DFT results

Task: estimate the harmonic transition-state theory on rev-vdW-DF2 result for the reaction Mo((CH3)3CN)* → Mo(CH3C(CH2)(CH3)N)* + H* on Mo(110) (remark: this method missed its lab check on barriers; the barrier may be too low, as DFT didn't follow the whole path).
Answer: log10 of the backward rate constant in s⁻¹ (300 °C, per site at unit coverages) 4.3

Task: estimate the ωB97M(2)//PBE0-D3(BJ) result for the gas-phase reaction ZrF2Cl2 → ZrFCl2 + F (remark: not checked against measurements).
Answer: bond dissociation enthalpy at 298 K 634.0 kJ/mol

Task: estimate the rev-vdW-DF2 result for CH$_3$NC(CH$_2$)NCH$_3$ adsorbate on NiSi$_2$(111), Si-terminated (remark: this method missed its lab check).
Answer: formation energy (against CH4(g), NH3(g) and H2(g)) 3.53 eV

Task: estimate the r2SCAN+rVV10 result for the reaction O-H* + O-SiH2I* → (O)2SiH2* + HI (later ligand exchange; following O-H* + SiH2I2 → O-SiH2I* + HI; the grafted Si is bonded to one O of the surface) on hydroxylated alpha-Al$_2$O$_3$ (0001) surface with 15.3 bridging OH groups per square nanometre (1.37 nm² supercell) (remark: not checked against measurements).
Answer: reaction energy (to the separated products, at the best site found) 0.62 eV